crystal, symmetry, case, theory, remark, surface formation energy [J/m^2], observed
ZnTe, "Pmmn, orthorhombic", "(010) facet, d_slab = 19.8 Å", PET-OMAD-S (machine-learned potential), -, 0.16, "ZnTe (F-43m): surface energy = 0.56 J/m² ((110) face, fracture energy, fracture experiments)"
Fe3RhCo2, "P4/mmm, tetragonal", "(110) facet, d_slab = 8.1 Å", PET-OMat-S (machine-learned potential), -, 2.15, -
La4AgAl, "P4/mmm, tetragonal", "(110) facet, d_slab = 5.4 Å", HSE, doubtful: it includes the strain energy of another functional's geometry, 0.70, -
AuCu2NiSn2, "C2/m, monoclinic", "(100) facet, d_slab = 13.0 Å", SevenNet-l3i5 (machine-learned potential), -, 0.52, -
orthorhombic CsO4I, Pnma, "(001) surface, 7.2 Å film", GGA-PBEsol, -, 0.09, -
Sc2SbS, "R3m, rhombohedral", "(11-20) facet, d_slab = 5.6 Å", r²SCAN, -, 1.01, -
LaAu4AgGa2, "R-3m, rhombohedral", "(11-20) facet, d_slab = 8.9 Å", GGA-PBEsol, -, 0.95, -
TaRhCuGa, "F-43m, cubic", "(110) facet, d_slab = 4.3 Å", SevenNet-l3i5+D3(BJ) (machine-learned potential), -, 1.93, -
CsHO, Pnma, "(010) surface, 8.6 Å film", SevenNet-l3i5 (machine-learned potential), -, 0.23, -
KNa2P, "Pmmn, orthorhombic", "(100) facet, d_slab = 14.7 Å", GGA-PBEsol, -, 0.47, -
CaPtAl, "Pnma, orthorhombic", "(100) facet, d_slab = 14.2 Å", GGA-PBEsol, -, 1.34, -
AgBi3O4Br2, Amm2, "(110) surface, 7.8 Å film", vdW-DF3-opt1, doubtful: it includes the strain energy of another functional's geometry, 0.69, -
BaO6Br2, "C2/c, monoclinic", "(110) facet, d_slab = 12.3 Å", HSE, -, 0.23, -
Nb4Ru5Co, "C2/m, monoclinic", "(100) facet, d_slab = 13.3 Å", GGA-PBEsol, -, 2.91, -
TaV4Mo5, "P4/mmm, tetragonal", "(101) facet, d_slab = 9.0 Å", HSE, doubtful: it includes the strain energy of another functional's geometry, 3.17, -
MgTiN2, R-3m, "(10-10) surface, 6.1 Å film", r²SCAN, -, 3.84, -